r2SCAN+rVV10 run on C10H16Cl4N6Pd in P-1, #2 finished: mean atoms-in-molecules (AIM) charge on Pd = 0.65 e, mean atoms-in-molecules (AIM) charge on C = 0.42 e, mean atoms-in-molecules (AIM) charge on N = -1.31 e, mean atoms-in-molecules (AIM) charge on H = 0.33 e, mean atoms-in-molecules (AIM) charge on Cl = -0.57 e
r2SCAN run on Sc5Mg5Ag2 in C2/m, #12 finished: 3d-projected electron count per Sc site in the occupied bands = 2.1, centre of gravity of the occupied Sc 3d states with respect to the Fermi energy = -1.11 eV, 4d-projected electron count per Ag site in the occupied bands = 9.7, centre of gravity of the occupied Ag 4d states with respect to the Fermi energy = -5.61 eV
r2SCAN+U+rVV10 run on TlAg2MoCl6 in R-3 finished: distance between the nearest molybdenum and chlorine atoms = 2.48 angstrom, distance between the nearest silver and chlorine atoms = 2.74 angstrom, distance between the nearest thallium and chlorine atoms = 3.18 angstrom
r2SCAN run on TiMoGa6 in P4/mmm, #123 finished: atomic volume = 15.1 Å³ per atom